First-principles data

| formula | space group | case | method | remark | result |
|---|---|---|---|---|---|
| h-barium metatitanate | - | O self-interstitial (O_{i}) | r2SCAN with HSE06 band edges | further charges may be stable; The perfect crystal gains by a distortion that a defect or a carrier set off in another calculation, so it is probably unstable at 0 K, and these numbers are for the undistorted form | transition level (0/2−) above Ev 2.19 eV; transition level (0/2−) below Ec 1.12 eV |
| elpasolite Cs2NaErCl6 | - | Cs monovacancy (V_{Cs}) | r2SCAN+rVV10 with HSE06 band edges | further charges may be stable; 4f levels left out | acceptor ionization energy (0/−) 1.45 eV; acceptor level (0/−) below Ec 5.26 eV |
| K4B10O15(OH)4 | C2/c, No. 15 | N at the O position (N_{O}), at (0.17, 0.49, 0.03), Wyckoff 8f | r2SCAN with HSE06 band edges | - | acceptor ionization energy (0/−) 2.94 eV; acceptor level (0/−) below Ec 4.07 eV |
| Na2Sb4O7 | C2/c | Tb on Na's site | HSE06 | further charges may be stable; 4f levels left out | transition level (2+/0) above Ev 2.89 eV; transition level (2+/0) below Ec 1.15 eV |
| BaSr3O4 | Cmmm, No. 65 | Ba self-interstitial (Ba_{i}) | HSE06 | further charges may be stable | double donor level (2+/+) above Ev 3.61 eV; double donor level (2+/+) below Ec 0.55 eV |
| strontium yttrium tantalate | P21/c, No. 14 | Ta monovacancy (V_{Ta}) | r2SCAN with HSE06 band edges | - | transition level (−/4−) above Ev 2.31 eV; transition level (−/4−) below Ec 3.17 eV; transition level (4−/5−) above Ev 2.52 eV; transition level (4−/5−) below Ec 2.95 eV |
| alpha-quartz silicon(IV) oxide | P3221, No. 154 | Mg–C defect pair (Mg_{Si}–C_{O}) | HSE06 | C_O–Mg_Si(+2) has rearranged away from the named sites; C_O–Mg_Si(+2) may not be converged; C_O–Mg_Si(+1) may not be converged | double donor level (2+/+) above Ev 3.17 eV; double donor level (2+/+) below Ec 4.62 eV |
| CaTi2O4-type magnesium aluminium oxide | - | Si at the Al position (Si_{Al}) | HSE06 | - | transition level (+/−) above Ev 5.99 eV; transition level (+/−) below Ec 1.12 eV |
| alpha-aluminum(III) oxide | R-3c, No. 167 | Zn–N defect pair (Zn_{Al}–N_{O}) | PBE0 | - | transition level (2+/0) above Ev 2.04 eV; acceptor ionization energy (0/−) 2.43 eV; double acceptor level (−/2−) above Ev 4.16 eV |
| calcite-type scandium orthoborate | - | Si at the B position (Si_{B}) | HSE06 | - | donor level (+/0) above Ev 4.95 eV; donor ionization energy (+/0) 1.35 eV; acceptor ionization energy (0/−) 4.97 eV; acceptor level (0/−) below Ec 1.33 eV |
| scheelite-type calcium molybdenum oxide | - | N at the O position (N_{O}) | HSE06 | further charges may be stable | transition level (3+/+) above Ev 1.63 eV; transition level (3+/+) below Ec 3.43 eV; donor level (+/0) above Ev 2.10 eV; donor ionization energy (+/0) 2.97 eV; acceptor ionization energy (0/−) 2.20 eV; acceptor level (0/−) below Ec 2.86 eV |
| monoclinic gallium sesquioxide | - | Ti–Ca defect pair (Ti_{Ga}–Ca_{Ga}) | HSE06 | at or just beyond a band edge in HSE06 | acceptor ionization energy (0/−) 4.22 eV; acceptor level (0/−) below Ec -0.04 eV |